DFT results

Q: What does r2SCAN+rVV10 on rescaled rev-vdW-DF2 geometries give for subsurface interstitial C under the Al/Rh-terminated RhAl(110) surface (1.3 C atoms/nm², most stable site up to 2.15 Å deep) (remark: the same calculation in rev-vdW-DF2 missed its lab check on pure metals)?
A: The absorption energy (C referenced to gas-phase CH4 − 2 H2, negative = exothermic) is 4.21 eV and the relative energy vs. surface C is 1.00 eV.

Q: What does ωB97M-V//ωB97X-D3(BJ) give for the gas-phase dissociation Nb(SiH3)Cl4⁺ (rearranged) → NbCl4 + SiH3⁺ (remark: not checked against measurements)?
A: The dissociation energy (T = 0 K) is 1.96 eV.

Q: What does CCSD(T)//ωB97X-D3(BJ) give for gaseous Al(iBu) (name: isobutylaluminium)?
A: The vertical IE is 7.46 eV and the AIE is 7.31 eV.

Task: estimate the r2SCAN on r2SCAN+rVV10 geometries result for a Cl atom (bonded to 3 Co of the surface; one of 2 alike) of reacted Cl2 (split into 2 × Cl (on Co)) on adsorbate-free Co (0001) facet (coverage 1.19 per nm²) (remark: other products may be lower).
Answer: ground-state QTAIM charge of Cl -0.54 e, net Bader charge of the core-ionized chlorine atom, core-hole charge included -0.04 e and number of electrons gained by the adsorbate on core-hole formation from Bader analysis, which overestimates the charge transfer 0.53

Task: estimate the DD-r2SCAN result for interstitial O in bixbyite In2O3 in Ia-3 (net spin 0 μB at charge +2 and 1 μB at charge +1, in a metastable form at charge +2) (remark: one vibration describes it poorly; such values missed their lab check).
Answer: effective vibrational energy ħΩ of the charge +2 state along the +2/+1 configuration coordinate 56 meV and effective vibrational energy ħΩ of the charge +1 state along the +2/+1 configuration coordinate 35 meV

Task: estimate the transition-state theory on r2SCAN+rVV10 result for tricarbonyl(trimethylenemethane)ruthenium adsorbed on a full inhibitor layer of (dimethylamino)trimethylsilane (bound by SiMe3(NMe2) + H* → SiC3H9* + C2H7N; 2.8 per nm²), less one molecule per cell, on amorphous SiO2 surface with an OH density of 4.1 nm⁻² (1.45 nm² cell) (remark: not checked against measurements; one patch of a glass that a learned potential made; the slab has a lower form; with estimated vibrations).
Answer: Arrhenius parameter E_a of molecular desorption at 250 °C 0.55 eV, log10 of the desorption prefactor of the molecularly adsorbed species in s⁻¹ at 250 °C 17.6, log10(k_des/s⁻¹) for molecular desorption at 150 °C 11.0 and log10(k_des/s⁻¹) for molecular desorption at 250 °C 12.3

Task: estimate the DFT-r2SCAN result for a H–Al defect pair (H_i–Al_Hf) in m-HfO2 (charge -2, C1 symmetry, local vibrational mode: the 2nd highest of 3).
Answer: harmonic frequency ω 1314 1/cm and harmonic frequency with the defect's H replaced by D 954 1/cm

Task: estimate the DFT-r2SCAN result for a Si–N defect pair (Si_Ga–N_O) in monoclinic InGaZnO4 in P2/m, no. 10 (Ga and Zn ordered in rows, charge 0, on the O site with 2 Ga at 1.90 Å and 2 Zn at 1.99 to 2.34 Å, atom: O with 1 Si at 1.66 Å and 2 Zn at 2.03 to 2.05 Å, 1.7 Å from the defect).
Answer: O Bader charge q (ground state) -1.50 e and Δq_Bader(O) relative to the pristine bulk -0.20 e

Task: estimate the harmonic transition-state theory on RPBE//rev-vdW-DF2 result for the CHNH2* fragmentation step giving NH2* + CH* on an Cu(111) slab.
Answer: log10(k_f/s⁻¹) at 200 °C -3.4, log10(k_f/s⁻¹) at 300 °C -0.7, log10(k_f/s⁻¹) at 400 °C 1.2 and log10 of the reverse reaction rate per site in s⁻¹ at unit coverages and 300 °C 5.2

Q: What does DD-PBE0 on HSE06 geometries give for a N–N defect pair (N_O–N_O) in beta-Ga2O3 in C2/m, no. 12 (charge +1, spin 1/2, on the O site with 3 Ga at a mean 1.87 Å and the O site with 3 Ga at a mean 1.87 Å, about C2h symmetry, nucleus: Ga with 5 O at 1.90 to 2.08 Å and 1 N at 2.30 Å, 2.3 Å from the atom with the most spin, mean of 2 alike) (remark: this charge is never the stable one)?
A: The e²qQ/h for ⁶⁹Ga is 19.5 MHz and the spin density integrated over the atom's Voronoi cell is 0.028 electrons.

Q: What does HSE06 (relaxed in HSE06) give for H at an interstitial site in amorphous In-Ga-Zn oxide (In:Ga:Zn = 4:2:3 at. ratio) (168-atom sample no. 1, Fermi level at the conduction band minimum, against ½H2) (remark: a learned potential made the glass; not checked against measurements)?
A: The minimum formation energy among the sites for charge +1 is -1.25 eV, the most-stable-site formation energy (charge -1, only hydridic H counted at -1) is 0.87 eV and the formation energy of a hydroxyl with two nearby trapped electrons at the most stable site in charge state -1 is 0.76 eV.

Task: estimate the rev-vdW-DF2 result for the reaction CH3C* → CH3* + C* on Ru(0001) (remark: not checked against measurements).
Answer: reaction energy relative to isolated adsorbed species, without coadsorbate interactions 0.28 eV

Task: estimate the RPBE on r2SCAN geometries result for dissolved Si in WC in P-6m2 (rich limits set by the pure elements or spontaneous vacancies, ignoring other compounds) (remark: not checked against measurements).
Answer: equilibrium interstitial diffusion activation energy Q in the W-rich limit, measured from its lowest-energy site 5.08 eV and equilibrium interstitial diffusion activation energy Q in the C-rich limit, measured from its lowest-energy site 4.67 eV

Q: What does rev-vdW-DF2 give for the reaction MoOCl4* + Si* → MoOCl3* + SiCl* on Si-terminated hexagonal MoSi2(10-11)?
A: The d_TS(Mo-Cl), breaking bond is 3.66 Å, the r(Cl···Si) of the newly forming bond in the transition structure is 2.68 Å, the ν‡ (magnitude of the imaginary frequency, fixed slab) is 72 1/cm, the net Bader charge of the adsorbate at the transition state is -2.22 e and the E_ZPE(TS) − E_ZPE(IS) is -0.03 eV.

Task: estimate the rev-vdW-DF2 result for an antiparallel bilayer of PtS2 sliding from AbC AcB to AbC BaC stacking (under a vertical pressure of 8 GPa, sites lettered from the bottom, anions in capitals) (remark: not checked against measurements; sensitive to the choice of valence shells).
Answer: formation energy of a shear domain wall within the FK model 1.638 eV/nm, tensile domain wall energy (Frenkel-Kontorova model) 2.722 eV/nm and width of a tensile domain wall in the Frenkel–Kontorova model 2.73 nm

Task: estimate the DFT-r2SCAN result for an interstitial O2 molecule in amorphous In-Ga-Zn oxide (In:Ga:Zn = 1:2:1) (charge -2, as a peroxide ion, with O bonded to Zn at 2.01 Å, Zn at 2.07 Å, and O bonded to Ga at 1.91 Å, Zn at 2.13 Å) (remark: a learned potential made the glass).
Answer: distance between the two bonded oxygen atoms 1.482 Å, wavenumber of the highest harmonic normal mode of the defect in a frozen host 890 1/cm and mean Bader atomic charge Q_B of the specified O atoms -0.72 e

Q: What does r2SCAN on PBEsol geometries give for randomly distributed substitutional W on Ta sites in trigonal Ta2N in P-3m1, no. 164 (12.1 per 100 lattice sites, or 18% of the Ta sites) (remark: a cell changed shape, which a film might not allow)?
A: The density of states at the Fermi level is 0.44 states/(eV atom).

Q: What does PBEsol on r2SCAN geometries give for Al migration by the vacancy mechanism in NbC in Fm-3m (on Nb's site, paired with a vacancy of Nb) (remark: not checked against measurements; the ideal crystal is unstable in this method)?
A: The E_b(solute–vacancy), with E_b > 0 for attraction is -0.06 eV.

Q: What does r2SCAN-D4/SMD//B3LYP-D4 give for the aqueous cleavage of the Si-O bond of Si(OH)-O at a corner of the prism Si6O9, on the edge between its two triangles, whose other corners bear H (a cluster model of SiO2) by HF (3 further explicit waters, etchant at 1 mol/L, associative path) (remark: this method missed its lab check)?
A: The Gibbs energy ΔG of the post-reactive complex relative to the reactants at infinite separation (25 °C) is 5.1 kJ mol⁻¹.

Task: estimate the rev-vdW-DF2 result for the reaction CH3OH* → CH3O* + H* on Mo(110) precovered with 10.7 F per nm² (1.12 nm² cell) (remark: not checked against measurements; the layer rearranges into a lower form than its reference; the layer has a lower arrangement that the search missed).
Answer: reaction energy relative to isolated adsorbed species, without coadsorbate interactions -1.25 eV

Q: What does HSE06 (relaxed in HSE06) give for F_O in amorphous In-Zn oxide (In:Zn = 1:5) (at an O site originally bonded to Zn at 1.96 Å, Zn at 1.98 Å, Zn at 2.00 Å, In at 2.23 Å, Fermi level at the conduction band minimum, against ½F2 and ½O2) (remark: a learned potential made the glass; not checked against measurements; one site in one model)?
A: The energy of formation for charge state +1 is -0.95 eV and the energy of formation for charge state -1 is 1.18 eV.

Task: estimate the rev-vdW-DF2//r2SCAN+rVV10 result for the reaction HfCp(NMe2)3 → C11H22HfN3* + H* (by C-H scission; HfCp(NMe2)3 = (cyclopentadienyl)tris(dimethylamido)hafnium) at a full inhibitor layer of ethanol (bound by EtOH → C2H5O* + ½ H2; 6.7 per nm²) on bare W(110) (1.48 nm² cell) (remark: not checked against measurements; a product has no bond to the surface, and might desorb).
Answer: reaction energy from the separated reactants to the adsorbed products 0.48 eV

Q: What does HSE06 (relaxed in HSE06) give for oxygen vacancy in 2:1:1 amorphous In-Ga-Zn oxide (In:Ga:Zn cation ratio) (171-atom sample no. 5, Fermi level at the conduction band minimum, against ½O2) (remark: a learned potential made the glass; not checked against measurements)?
A: The combined formation (lowest) and long-range migration energy, E_f + E_b, in the +2 charge state is 3.39 eV.

Q: What does r2SCAN-D4//ωB97X-D3(BJ) give for the gas-phase dissociative electron attachment e⁻ + TeBr3 → TeBr2⁻ + Br (remark: not checked against measurements)?
A: The thermodynamic threshold energy at 0 K is -1.39 eV.